| formula | space group | method | DOS at the Fermi level [per eV per atom] |
|---|---|---|---|
| TaTiCAs | P-6m2 | r2SCAN meta-GGA | 0.21 |
| SnZr<sub>5</sub> | Cmmm | r2SCAN meta-GGA | 0.86 |
| Ag<sub>3</sub>Pd<sub>2</sub>Ca<sub>2</sub> | C2/m | r2SCAN meta-GGA | 0.32 |
| LaSr<sub>3</sub>Si<sub>8</sub> | P-4m2 | r2SCAN meta-GGA | 0.26 |
| Y2AuGe2 | P4/mbm | r2SCAN meta-GGA | 0.44 |
| InCo<sub>2</sub>Sc<sub>6</sub> | Immm | r2SCAN meta-GGA | 0.75 |
| Sc<sub>8</sub>CO<sub>3</sub>S<sub>3</sub> | R-3m | r2SCAN meta-GGA | 0.39 |
| Fe<sub>2</sub>Nb<sub>3</sub> | P4/mmm | r2SCAN meta-GGA | 0.81 |
| Ga<sub>5</sub>MoSc<sub>2</sub> | I4mm | r2SCAN meta-GGA | 0.43 |
| Rh<sub>2</sub>Ti<sub>2</sub>Ca | I4/mmm | r2SCAN meta-GGA | 0.86 |
| Ga<sub>6</sub>AuSr | P4/mmm | r2SCAN meta-GGA | 0.29 |
| AuAg<sub>2</sub>Ca | Cmcm | r2SCAN meta-GGA | 0.32 |